Simulation summary

the reaction HCl* + O* → OH* + Cl* on Si-terminated C49-TiSi2(021) (axes a < c < b) was studied in RPBE//rev-vdW-DF2, where its activation barrier with respect to the separately adsorbed reactants equals 0.08 eV. Within HSE06-D3(BJ)//r²SCAN+rVV10, the etch step (*O)SiF3 + PF5(g) → *OPF4 + SiF4(g) (PF5 breaking the last Si-O back bond; once the site has reacted with 1 HF) on hydroxylated (0001) surface of α-quartz SiO<sub>2</sub> with 9.7 geminal Si-OH groups per nm² (supercell cross-section 1.44 nm²) (remark: not checked against measurements; includes a rearrangement after desorption; other bonds change too) is found to have a desorption energy of the gas-phase product of -2.10 eV. Within HSE06 on r²SCAN+rVV10 geometries, an R-stacked bilayer of trigonal prismatic WS<sub>2</sub> with the top-layer anions directly above the bottom-layer metal atoms (registry given bottom first, anions in caps, applied E<sub>z</sub> = D/ε0 with z pointing up, frozen ions, vacuum potential offset is upper side minus lower side, applied ramp subtracted) (remark: not checked against measurements) is found to have a ΔV at D/ε<sub>0</sub> = -2 V/nm of -2062.7 mV, a ΔV at D/ε<sub>0</sub> = 0 V/nm of -47.6 mV and a ΔV at D/ε<sub>0</sub> = 2 V/nm of 1967.1 mV. the step in which adsorbed CH<sub>2</sub>C(O)CHC(CH<sub>2</sub>)O and adsorbed O react to give adsorbed CH<sub>2</sub>C(O)CHC(CH)O and adsorbed OH on Rh(111) was studied in harmonic transition-state theory on r²SCAN+rVV10//rev-vdW-DF2 (remark: the same calculation in rev-vdW-DF2 missed its lab check on barriers; the slab's lower magnetic state isn't used), where its log₁₀(k<sub>1</sub>/s⁻¹), forward step, per site with θ = 1 for each adsorbed reactant, T = 200 °C equals -4.6, its log₁₀(k<sub>1</sub>/s⁻¹), forward step, per site with θ = 1 for each adsorbed reactant, T = 300 °C equals -1.5, its log₁₀(k<sub>1</sub>/s⁻¹), forward step, per site with θ = 1 for each adsorbed reactant, T = 400 °C equals 0.7 and its 300 °C reverse rate constant per site at unit coverages, log10(k/s⁻¹) equals 4.9.